Computed values

Task: estimate the DFT-PBEsol result for PtSeTe (P3m1) (remark: doubtful: it includes the strain energy of another functional's geometry).
Answer: energy of formation -0.4 eV/atom